| Compound | Symmetry | System | Method | Remark | Result |
|---|---|---|---|---|---|
| β-Si3N4 | P63/m | Ca on Si's site | DFT-r2SCAN | this charge state isn't settled | Q_Bader(Ca), q = +1 1.52 e |
| freestanding (001)-oriented ZrO2 thin film 7 cation layers thick, cut from the ferroelectric orthorhombic Pca2_1 phase | - | polar axis [001], no adsorbates, faces labeled by the initial (as-cut) polarization direction | r2SCAN+rVV10 | not checked against measurements; the film left that phase as it relaxed, and what it became depends on the search; the k-mesh can miss a band edge | IP of the P+ surface 7.40 eV; ionization energy of the negative polar surface 7.35 eV; EA of the positively polarized surface 3.41 eV; electron affinity of the negative polar surface 3.37 eV; calculated electronic band gap (counting any surface states) 3.99 eV |
| Ti(0001) with adsorbed O2 and no other surface species or termination layer | - | coverage 0.84 per nm², reacted: split into 2 × O (on Ti), 1 O-O bond opened | vdW-DF2 | the same calculation in r2SCAN+rVV10 missed its lab check | reactive adsorption energy relative to the gas-phase molecule (negative = exothermic) -12.09 eV |
| gaseous Ru(CO)(NH3)⁺ | - | quartet, cation of: ammine(carbonyl)ruthenium | ωB97X-D3(BJ) | a ground state's spin is unsure | ZPE correction 1.284 eV; lowest normal-mode frequency (harmonic) 106 cm⁻¹; highest vibrational frequency in the harmonic approximation 3564 cm⁻¹ |
| reaction MoCp(CO)2(NO)* → MoCp(CO)2* + NO* on Mo(110) precovered with 4.6 H per nm² | - | periodic surface cell of 1.75 square nanometres | harmonic transition-state theory on rev-vdW-DF2 | this method missed its lab check on clean surfaces' barriers; only an estimate, as no saddle converged; may be too fast, as any rise to the separated fragments isn't counted | log10(k_f/s⁻¹) at 200 °C 6.1; log10(k_f/s⁻¹) at 300 °C 7.4; log10(k_f/s⁻¹) at 400 °C 8.2; log10 of the reactive uptake coefficient at 300 °C, excluding site blocking by the layer 0.0 |
| conversion of one Ru(PF3)5(g) with 5 (CH3)2NNH2(g) to Ru(s), releasing 10 HCN(g), 5 PH3(g) and 15 HF(g) | - | - | CCSD(T) with measured sublimation enthalpies | - | enthalpy change of the reaction at 298 K 18.45 eV |
| transition state of the gas-phase reaction Mo(MeCp)(CO)(NO) + Si(NH2)4 → MoH(NHSi(NH2)3)(MeCp)(CO)(NO) | - | singlet path; second reactant: a molecular model of an amino group; surface modeled: silicon nitride | ωB97X-D3(BJ) | - | H-N distance (breaking bond) 1.58 Å; Mayer bond index of the breaking H···N bond 0.18; length of the forming Mo–H bond 1.72 Å; MBO of the forming Mo–H bond 0.54; length of the forming Mo–N bond 2.14 Å; MBO of the forming Mo–N bond 0.60 |
| freestanding (001)-oriented film of GeO2 in the α-PbO2 structure (Pbcn, 2 cation layers thick) | - | 4.3 x 5.3 x 4.8 Å reference cell for hkl, uncovered surfaces | r2SCAN+rVV10 | not checked against measurements; the film left that phase as it relaxed, and what it became depends on the search | average bond length of 2-fold coordinated surface O 1.76 Å; average Bader charge on surface O atoms bonded to 2 cations -1.24 e |
| gas-phase reaction HfCl4(AsH3) → HfCl4 + AsH3 | - | - | CCSD(T)//PBE0-D3(BJ) | not checked against measurements | reaction enthalpy for bond cleavage at 298 K 27.4 kJ mol⁻¹ |
| solid Zn(C8H14NO2)2 (C8H14NO2 has SMILES CCCN=C(C)C=C([O-])OC) | - | molecular crystal, SG P-1, 2 f.u./primitive cell | r2SCAN-D4//rev-vdW-DF2 | the same calculation in rev-vdW-DF2 missed its lab check on differences between like compounds; melting and decomposition are ignored; this method overstates metal-organics' vapor pressures, on average over tenfold | log10 of the vapor pressure in Pa at 25 °C -3.8; log10 of the vapor pressure in Pa at 125 °C 2.0; log10 of the vapor pressure in Pa at 175 °C 3.9; log10 of the vapor pressure in Pa at 225 °C 5.4; solid–vapour equilibrium temperature at 1 Torr 402 K |
| low-density non-crystalline InGaZnO4 (mass density 5.24 g/cm³) | - | O atom (bonded to 1 In, 1 Ga and 1 Zn; 2.66 Å from the defect) at interstitial H (charge -1; as a hydroxyl; nearest metals In at 2.5 Å, In at 2.7 Å, Zn at 2.8 Å, In at 2.8 Å and In at 3.1 Å) | HSE06 on r2SCAN geometries | such values missed their lab check; a learned potential made the glass; metals trap two of the electrons, and in HSE06 such forms are almost never as stable as charge +1; includes a lasting rearrangement of the glass | nuclear quadrupole coupling constant C_Q of ¹⁷O 4.56 MHz |
| gaseous IrI2 | - | name: iridium diiodide | ωB97X-D3(BJ) | - | distance between the central Ir atom and a coordinating I atom 2.475 Å; I–Ir–I interatomic angle 180 degrees |
| the reaction Al(hfac)* → Al* + hfac* on Rh(211) | - | hfac: hexafluoroacetylacetonate | rev-vdW-DF2 | this method missed its lab check; a much lower path may exist | activation energy (E_a) relative to the adsorbed reactant state 1.70 eV |
| gaseous CoF2⁺ | - | cation of: cobalt difluoride | ωB97M-V//ωB97X-D3(BJ) | - | spin multiplicity of the ground state 5 |
| amorphous HfO2 with 6.7 OH per nm² | - | reaction O-[C3H9Si]* + Hf(NMe2)4 → O-Hf(NMe2)3* + [C3H9Si]NMe2 (Hf(NMe2)4 = tetrakis(dimethylamido)hafnium) at a full inhibitor layer of (diethylamino)trimethylsilane (bound by SiMe3(NEt2) + H* → SiC3H9* + C4H11N; 2.5 per nm²), 1.19 nm² cell, gas at 10 Pa | transition-state theory on r2SCAN+rVV10 | not checked against measurements; an unconfirmed saddle; one patch of a glass that a learned potential made; other bonds change too; with estimated vibrations | log₁₀ of the Arrhenius prefactor for the surface reaction starting from the adsorbed state, in s⁻¹, at 250 °C 7.6; log10 k_fwd (k_fwd in s⁻¹, adsorbed reactant) at 250 °C -9.9 |
| gas-phase electron–RuO2Br2 collision process yielding the RuO2Br⁺ fragment ion, a neutral Br atom and 2 free electrons | - | - | CCSD(T)//ωB97X-D3(BJ) | not checked against measurements; some of this molecule's thresholds have a large triples correction; a ground state's spin is unsure | thermodynamic threshold energy at 0 K 12.15 eV |
| amorphous LaAlO3 | - | - | r2SCAN+rVV10 | a learned potential made the glass | ρ_m 4.99 g/cm^3 |
| gas-phase dissociation IrCp(CO)2⁻ → IrCp(CO)⁻ + CO | - | - | ωB97M-V//ωB97X-D3(BJ) | not checked against measurements | dissociation energy D_0 1.36 eV |
| pristine monoclinic HfO2(-111) | - | reaction Hf(acac)4* + 4 H* (on O) → Hf vacancy holding 4 H + Hf(acac)4(g) at a top Hf atom (originally bonded to 6 O), in-plane supercell area: 1.31 nm2 | HSE06-D3(BJ)//r2SCAN+rVV10 | not checked against measurements; a state may be metastable; crowded by its periodic images | energy change on desorption of the etch product 3.92 eV |
| amorphous In-Zn-O with In:Zn = 1:1 | - | Zn atom (neighbours O at 1.97, 1.99, 2.13 and 2.17 Å; H at 1.76 Å; nearest metal Zn at 2.92 Å; 1.76 Å from the defect) at interstitial H (charge 0; as H on metal; nearest metals Zn at 1.7 Å, Zn at 1.8 Å, In at 3.0 Å, In at 3.1 Å and Zn at 3.2 Å) | LAK on r2SCAN geometries | a learned potential made the glass; the structure isn't a minimum in HSE06; this form is never the stable one in HSE06 | atomic s spin population ρ_s in the PAW sphere -0.005 electrons; p spin population ρ_p inside the atom's PAW sphere 0.024 electrons; d-orbital spin population in the atom's PAW sphere 0.052 electrons |
| bare Pt(111) surface | - | reaction MoCl5 → MoCl4* + Cl* at a full inhibitor layer of trimethoxy(propyl)silane (bound by Si(nPr)(OMe)3 → SiC6H15O3* + ½ H2; 1.8 per nm²), 1.67 nm² periodic slab model | r2SCAN+rVV10 | not checked against measurements; the inhibitors move aside, over an unknown barrier; the top may be a constrained point on the way into the layer | apparent activation energy relative to the separated reactants -1.30 eV; ΔE_TS, inhibited minus uninhibited surface, each at its best site 1.80 eV |
| the gas-phase dissociation Fe(allyl)2 → Fe(allyl) + allyl | - | - | ωB97M-V//ωB97X-D3(BJ) | not checked against measurements; a ground state's spin is unsure | 0 K bond dissociation energy 3.25 eV |
| amorphous Ga-Zn-O with Ga:Zn = 2:1 | - | H atom (neighbours Ga at 1.73 Å (which has 4 O), Ga at 1.83 Å (4 O); nearest O at 2.50 and 2.53 Å) at an O vacancy holding two H (charge +2; as one H on metal and a hydroxyl; the missing O was bonded to 3 Ga; nearest metals Ga at 1.6 Å, Ga at 2.0 Å, Ga at 2.3 Å, Zn at 3.1 Å and Ga at 3.2 Å) | DFT-r2SCAN | such values missed their lab check, which had only other elements; a learned potential made the glass | ²H quadrupole coupling constant C_Q 0.057 MHz; EFG tensor asymmetry 0.28 |
| the reaction HfNCl* → HfN* + Cl* on Hf/N-terminated HfN(100) | - | - | r2SCAN+rVV10//rev-vdW-DF2 | this method puts whole depositions too far uphill; the program warned about an electronic state | reaction energy with each species adsorbed separately 0.43 eV |
| aqueous reaction HOOCCOOH + Zn(OH)(OIn(OH)2(H2O))(H2O)2 → In(OH)2(OC(O)(C(O)(OH)))(H2O) + Zn(OH)2(H2O)2 | - | un-ionized molecules at 1 M in pure water, without explicit solvation | DLPNO-CCSD(T)/CBS//B3LYP-D4 plus ωB97M-V/SMD solvation | checked against only a few measurements | Gibbs free energy of reaction at 25 °C 14.4 kJ mol⁻¹ |
| titanium monosilicide | Pnma | - | DFT-r2SCAN | - | bulk density of states at the Fermi energy 0.239 states/(eV atom) |
| gas-phase DI process [LiI]2 + e⁻ → LiI + LiI⁺ + 2 e⁻ | - | - | CCSD(T)//ωB97X-D3(BJ) | not checked against measurements | thermodynamic threshold energy at 0 K 10.07 eV |
| SiO2 on InGaZnO4 (both amorphous, model 2) | - | added F atom (bonded to 2 Zn at 1.95 to 2.02 Å and 1 In at 2.36 Å; 1.0 Å into the amorphous InGaZnO4 from the interface) at an O vacancy with added 2 F (charge 0; 1.5 Å into the amorphous InGaZnO4 from the interface) in a stack | DFT-HSE06 | one small model of the interface; includes a wider rearrangement of the stack | IAO partial charge on F in the ground state -0.70 e |
| ZrCu | P21/m | r2SCAN structure, axes a < b < c | HSE06 + Boltzmann transport with a constant mean free path | the same calculation in r2SCAN missed its lab check; the lattice has imaginary phonons at 295 K in one or more functionals; the mean Hall coefficient's sign depends on the scattering that is assumed | 1/(e·abs(mean R_H)) at 295 K 9.58 ×10²² cm⁻³; carrier Hall mobility normalised to a mean free path of 1 nm at 295 K 0.390 cm²/Vs |
| SiGe oxide etching by HF2⁻(aq) (cluster Ge(OH)3-OSi(OH)3, Ge-O bond broken) | - | 1 M etchant, 3 more waters treated explicitly, associative channel, distinct from the lowest-lying path found | ωB97M-V/SMD//B3LYP-D4 | this method missed its lab check; the vibrations don't confirm a saddle | maximum Gibbs energy rise from the reactants or any minimum to a later transition state at 25 °C 35.6 kJ mol⁻¹ |
| elemental tantalum | Im-3m | Ag in solid solution | optB86b-vdW on r2SCAN geometries | the same calculation in r2SCAN missed its lab check on differences between solutes | equilibrium E_a for diffusion via vacancies, from the ground-state site 3.87 eV |
| aqueous cleavage of the B-N bond of B(NH2)(OH)-NHB(NH2)2 (a cluster model of boron nitride) by HF2⁻ | - | with 3 extra explicit water molecules and 1 M etchant, via an associative route | ωB97M-V/SMD//B3LYP-D4 | this method missed its lab check; the change with temperature is unreliable | maximum Gibbs energy rise from the reactants or any minimum to a later transition state at 80 °C 64.2 kJ mol⁻¹; common logarithm of the transition-state theory (TST) rate per bond per second in 1 molar etchant at 80 °C 3.4 |